DFT results

PBEsol run on orthorhombic RbKMg2BiSb in Imm2 finished: bulk modulus = 22 GPa
DD-r2SCANH run on tetragonal CsRbNa2S2 in P4mm, neutral Na vacancy defect, supercell of 48 atoms (remark: doubtful: the k-mesh, or the interpolation on it, may be too coarse) finished: calculated widest gap near the Fermi level = 3.479 eV
SG4 run on Mg3LaRh8 in Cm finished: density of states within about 0.4 eV of the Fermi level = 0.978 states/eV per atom
PET-OMat-S (machine-learned potential) run on monoclinic Au2AgTe4 in C2/c, neutral N interstitial, vs. pure elements, 28 atoms/cell finished: formation energy = 1.95 eV
r2SCAN run on monoclinic HfZrNb2N4 in C2/m, F-on-N substitution (next to 2 Hf, 3 Nb and 1 Zr), 12.5% F doping (remark: doubtful) finished: lattice constant a = 10.58 Å
PET-MAD-S 1.6 (machine-learned potential) run on orthorhombic Cd2HgS2Te in Imm2 finished: bulk modulus = 50 GPa
HSE06 run on hexagonal MoTe2, Se-on-Te substitution, 25% Se doping finished: calculated widest gap near the Fermi level = 0.991 eV, calculated gap between filled and empty levels = 0.991 eV; vs observed: undoped MoTe2 (2H, P63/mmc): band gap 1.0 eV (bulk, indirect)
r2SCAN-L run on TaNb4Cu4Si4 in I4/m, Ag substituting for Cu, 1 in 8 (remark: doubtful: it includes the strain energy of another functional's geometry) finished: substitution energy = 1.08 eV